Simulation summary

crystal, system, functional, remark, mean H-C ICOHP for added H bonded to 1 C [eV], "avg. H-C bond order from ICOBI, added H on 1 C"
"initially clean, unterminated 4H-SiC(11-20) after adsorbing 18.6 nm⁻² of H", 1.07 nm² cell, r2SCAN+rVV10, "a rebuilt layer, which a real surface needn't reach; from a provisional projection", -8.38, 0.90